Simulation summary

With DFT-PBE, we obtain for Co₂MnPd in P4mm ([110] axis strained uniaxially by +3%) a net magnetic moment μ of 1.86 μ_B/atom.
Calculations on CrSe₂ in P-3m1 with DFT-r2SCAN yield a net magnetic moment μ of 0.77 μ_B/atom.
Calculations on NiTi in I4/mmm with DFT-PBEsol yield a net magnetic moment μ of 0.01 μ_B/atom.
Calculations on BiFe₂O₆Ti in R3 (external pressure of 1.5 GPa) with DFT (LDA) (remark: not the ground state) yield a net magnetic moment μ of 0.90 μ_B/atom.
With DFT-PBE, we obtain for Co₃Ni₃Ru₂ in P4mm a net magnetic moment μ of 1.00 μ_B/atom.
Calculations on CoMnPt₆ in R-3m with DFT-PBEsol yield a net magnetic moment μ of 0.77 μ_B/atom.
With DFT-PBE, we obtain for MoSe₄V in P-6m2 (external pressure of 6 GPa) a net magnetic moment μ of 0.13 μ_B/atom.
Calculations on Ni₅Sc in P6/mmm with RPBE yield a net magnetic moment μ of 0.27 μ_B/atom.